Calculated properties

ωB97M-V//ωB97X-D3(BJ) predicts that gaseous GeH2Et (name: ethyldihydridogermanium) has a Ge 4p contribution to the orbital occupied by the extra electron at the optimized anion geometry of 66 %, a Ge 4s contribution to the orbital occupied by the extra electron at the optimized anion geometry of 17 %, a H 1s contribution to the orbital occupied by the extra electron at the optimized anion geometry of 8 %, a C 2p contribution to the orbital occupied by the extra electron at the optimized anion geometry of 6 % and a √⟨r²⟩ of the excess-electron orbital at the anion's equilibrium structure of 1.9 Å.
ωB97M-V//ωB97X-D3(BJ) gives gaseous GeH3(OMe) (name: methoxygermane) (remark: the ion is at best metastable) a Ge 4p contribution to the orbital occupied by the extra electron at the optimized anion geometry of 47 %, a H 1s contribution to the orbital occupied by the extra electron at the optimized anion geometry of 16 %, an O 2p contribution to the orbital occupied by the extra electron at the optimized anion geometry of 15 %, a Ge 4s contribution to the orbital occupied by the extra electron at the optimized anion geometry of 15 %, a contribution from outside the free atoms' occupied shells to the extra electron's orbital in the optimised anion of 4 % and a √⟨r²⟩ of the excess-electron orbital at the anion's equilibrium structure of 2.1 Å.
ωB97M-V//ωB97X-D3(BJ) predicts that gaseous GeF(NH2)3 (name: triaminofluorogermane) (remark: the ion is at best metastable) has a Ge 4p contribution to the orbital occupied by the extra electron at the optimized anion geometry of 30 %, a Ge 4s contribution to the orbital occupied by the extra electron at the optimized anion geometry of 23 %, a N 2p contribution to the orbital occupied by the extra electron at the optimized anion geometry of 22 %, a F 2p contribution to the orbital occupied by the extra electron at the optimized anion geometry of 9 %, a H 1s contribution to the orbital occupied by the extra electron at the optimized anion geometry of 6 % and a contribution from outside the free atoms' occupied shells to the extra electron's orbital in the optimised anion of 7 %.
ωB97M-V//ωB97X-D3(BJ) predicts that gaseous GeCl (name: chlorogermylidyne radical) has a Ge 4p contribution to the orbital occupied by the extra electron at the optimized anion geometry of 92 %, a Cl 3p contribution to the orbital occupied by the extra electron at the optimized anion geometry of 6 % and a √⟨r²⟩ of the excess-electron orbital at the anion's equilibrium structure of 2.0 Å.